TaW<sub>2</sub>MoSe<sub>8</sub> (space group Pmm2, No. 25), neutral vacancy on the tungsten sublattice (V<sub>W</sub>) (site 1 of 2), 24-atom cell, from the pure elements
functional: PET-OMat-S (machine-learned potential)
remark: doubtful: it includes the strain energy of another functional's geometry
formation energy: 3.68 eV

HfSnS2Se2 (space group Pm)
functional: PBE+D3(BJ)
remark: doubtful
shear modulus (Hill average): 19.16 GPa
Young's modulus (Hill average): 48.22 GPa
Poisson's ratio (Hill average): 0.259

Hf<sub>2</sub>ZrC<sub>3</sub> (space group P-3m1, No. 164)
functional: PBE
lattice constant a: 3.301 Å
lattice constant c: 8.087 Å

WMo<sub>3</sub>N<sub>4</sub> (space group P-6m2, No. 187)
functional: PET-OMat-S (machine-learned potential)
formation energy: -0.46 eV/atom

Cd3HgSe3S (space group Pm)
functional: Stillinger-Weber (force field)
bulk modulus: 55 GPa

Ba<sub>4</sub>Hf<sub>3</sub>ZrS<sub>12</sub> (space group P-1, No. 2)
functional: rev-vdW-DF2
mean electron effective mass: 0.28 m_e

InLiO (space group P4/mmm), (110) surface, 6.4 Å film
functional: PW91
remark: doubtful: it includes the strain energy of another functional's geometry
surface energy: 0.41 J/m2

WMoTe4 (space group Cm), sheet, 2 layers
functional: r2SCAN+rVV10
remark: doubtful
electron affinity: 3.88 eV

ordered In$_{0.5}$Ga$_{0.5}$AlO$_3$ (space group R3, #146), N on the O site (site 1 of 2), 8.33% N
functional: PBEsol
lattice constant a: 5.067 Å
lattice constant c: 13.44 Å
mean distance from the doped site to its 4 nearest neighbours: 2.018 Å
change in volume per atom: 1.060 %

thorium titanate (space group C2/c, No. 15)
functional: HSEsol
calculated widest gap near the Fermi level: 4.871 eV
calculated gap between filled and empty levels: 4.871 eV

Ga<sub>3</sub>AlAs<sub>2</sub>Bi<sub>2</sub> (space group Pm, No. 6), silicon incorporated on the gallium sublattice (Si<sub>Ga</sub>) (site 3 of 3), 8.33% Si
functional: WC
density of states within about 0.4 eV of the Fermi level: 0.151 states/eV per atom

zinc germanium arsenide (space group R3m, No. 160), (11-20) surface plane, 4.0 Å film
functional: r2SCAN
ionization energy: 5.56 eV

RbGaF4, (100) film, about 7 Å thick (on the ordered crystal's own axes)
functional: PBE
electron affinity: 2.99 eV

NiCu<sub>2</sub>Al (space group F-43m, No. 216), neutral vacancy on the copper sublattice (V<sub>Cu</sub>) (next to 4 Al and 4 Cu), 32-atom cell, from the pure elements
functional: PBEsol
formation energy: 0.57 eV

La2Pd5Au5 (space group P-3m1), Y substituting for La, 1 in 6
functional: PBE
lattice constant a: 5.486 Å
lattice constant c: 9.221 Å
mean distance from the doped site to its 19 nearest neighbours: 3.473 Å
change in volume per atom: -0.780 %

InBP2 (space group R3m)
functional: PET-OMat-S (machine-learned potential)
remark: without LO-TO splitting
highest zone-center phonon frequency: 701 cm-1